We ran ωB97M-V//r2SCAN+rVV10 on the etch step *TiCl2 + *O + HF(g) + H2O(g) → *TiCl2-F + *O-H + H2O(g) (HF splitting its H-F bond over TiCl2 and O, with H2O as the proton's relay) on chlorinated (110) face of rutile-phase TiO2 carrying 2.6 terminally bound and 2.6 bridge-bonded chlorine atoms per nm² (site with four Ti–O bonds (1.83, 1.84, 1.96, 2.01 Å) and two Ti–Cl bonds (2.47, 2.50 Å) on one Ti in the starting structure, 1.15 nm² per cell) (remark: not checked against measurements; a barrierless path may exist; a higher saddle may lie on the way; includes the strain of a crowded layer; other bonds change too; sensitive to the slab's thickness; the barrier may be largely the molecule's release from another site; the saddle covers only a later part of the step) and found that its largest cumulative energy rise from any state to a later one on the reaction and desorption pathway is 1.64 eV.
We ran r2SCAN on r2SCAN+rVV10 geometries on a free-standing (101) film of 2 cation layers cut from tetragonal (P42/nmc) ZrO2 (indexed on a 3.6 × 3.6 × 5.2 Å cell, with 4 × (O replaced by 2 F) on each face per 45 Å² cell) (remark: not checked against measurements; the film left that phase as it relaxed, and what it became depends on the search; the phase may yet survive in DFT) and found that its area-normalized excess energy ΔE/2A (average of both faces, relative to the crystal and free HF and H2O at 0 K) is -1.382 J m-2, its energy with respect to the bulk monoclinic (P21/c) phase and isolated HF and H2O molecules at 0 K is -901.0 meV per cation, its surface reaction energy for HF on the bare film, per O swapped for 2 F with H2O eliminated (negative if downhill) is -1.819 eV and its unsigned vacuum potential jump ΔV_vac between opposite faces is 0.00 eV.
When a free-standing (100) film of 6 cation layers cut from antipolar orthorhombic (Pbca) HfO2 (indexed on a 10.0 × 5.2 × 5.0 Å cell, with 2 HCl taken up on each face per 26 Å² cell) is calculated with r2SCAN on r2SCAN+rVV10 geometries (remark: not checked against measurements), the γ_surf (mean of both faces, relative to the crystal and free HCl at 0 K) is -0.17 J m-2, the relative energy ΔE taking the bulk m-phase (P21/c) and isolated HCl at 0 K as zero is -2.9 meV per cation, the E_rel of the parent crystal (reference: bulk monoclinic P21/c) is 44.1 meV per cation and the binding energy per adsorbed HCl relative to the pristine film (negative for favorable binding) is -1.874 eV.
We ran PBE0-D3(BJ)//ωB97X-D3(BJ) on the gas-phase electron-impact dissociative ionization e + In(O2CH)3 → In(O2CH)2⁺ + O2CH + 2e (remark: not checked against measurements) and found that its 0 K thermochemical threshold energy is 11.41 eV.